Calculated properties

Q: What does DFT (PBE) give for NiCu7 in Cmmm?
A: The density of states within about 0.2 eV of the Fermi level is 0.380 states/eV per atom.

Q: What does revPBE give for NiCuAl$_{2}$ in P4/mmm (-2% isotropic strain within the (001) plane)?
A: The density of states within about 0.2 eV of the Fermi level is 0.222 states/eV per atom and the mean Fermi velocity is 8.853 10⁵ m/s.

Task: estimate the r2SCAN meta-GGA result for TiW in Cmmm (+3% biaxial strain in (010), no Poisson relaxation).
Answer: density of states within about 0.2 eV of the Fermi level 1.415 states/eV per atom, mean Fermi velocity 3.877 10⁵ m/s, energy relative to the unstrained cell 37.86 meV/atom and mean in-plane stress, positive in tension 11.75 GPa

Q: What does r2SCAN meta-GGA give for Ta3Si in Pm-3n (on the lattice of V3Si)?
A: The density of states within about 0.2 eV of the Fermi level is 0.669 states/eV per atom.

Q: What does r2SCAN meta-GGA give for Ti$_{3}$TaSi$_{3}$Ge in Pm?
A: The density of states within about 0.2 eV of the Fermi level is 0.521 states/eV per atom.

Task: estimate the PW91 result for TaNbCN in Pmm2 (on the lattice of TaWCN).
Answer: density of states within about 0.2 eV of the Fermi level 0.511 states/eV per atom and mean Fermi velocity 3.875 10⁵ m/s

Q: What does PBE+D3(BJ) give for InLiO in P4/mmm (+1.6% biaxial strain in the (110) plane, other dimensions held)?
A: The density of states within about 0.2 eV of the Fermi level is 0.144 states/eV per atom.

Q: What does DFT (PBE) give for SiC in Pmma (under 8 GPa pressure) (remark: doubtful: the cell's symmetry or starting geometry may have kept it from a lower structure)?
A: The density of states within about 0.2 eV of the Fermi level is 0.308 states/eV per atom and the mean Fermi velocity is 6.118 10⁵ m/s.

Q: What does DFT (PBE) give for Zr3TiN4 in R-3m?
A: The density of states within about 0.2 eV of the Fermi level is 0.357 states/eV per atom.

Q: What does vdW-DF-cx give for 4H-Ag (+2.4% isotropic strain within the (0001) plane)?
A: The density of states within about 0.2 eV of the Fermi level is 0.270 states/eV per atom, the mean Fermi velocity is 13.79 10⁵ m/s and the mean in-plane stress, positive in tension is 4.386 GPa.

Task: estimate the DFT (PBEsol) result for Au2CdSnTe4 in I-42m (at 1 GPa).
Answer: density of states within about 0.2 eV of the Fermi level 0.130 states/eV per atom

Q: What does DFT (PBE) give for HfTiGe$_{2}$Si$_{2}$ in F222?
A: The density of states within about 0.2 eV of the Fermi level is 0.351 states/eV per atom.